With PBEsol, we obtain for NiCo₂Si₆ (space group No. 164) (at 6 GPa) a density of states N(E) averaged over approximately EF ± 0.2 eV of 0.210 states/eV per atom.
Calculations on KSbO₂S (space group No. 99) (+6.75% [001]/[110] shear strain) with PBEsol (remark: doubtful) yield a density of states N(E) averaged over approximately EF ± 0.2 eV of 0.302 states/eV per atom.
Calculations on a sheet of NbMoTe₄ with PBE yield a density of states N(E) averaged over approximately EF ± 0.2 eV of 0.746 states/eV per atom.
Calculations on AlRuMnTa (space group No. 216) with PBE yield a density of states N(E) averaged over approximately EF ± 0.2 eV of 0.836 states/eV per atom, an average Fermi velocity of 2.103 10⁵ m/s, a near-EF spin polarization of -89.23 % and a highest spin moment of any atom of 0.963 μB.